DFT results

r²SCAN run on InN [P63mc], wurtzite structure, in tension along [10-10], other stresses relaxed finished: d_min(In–N) at peak stress (neighbor pairs of the unstrained lattice) = 2.19 angstrom, maximum In–N bond length at peak stress (bonds as defined in the unstrained crystal) = 2.31 angstrom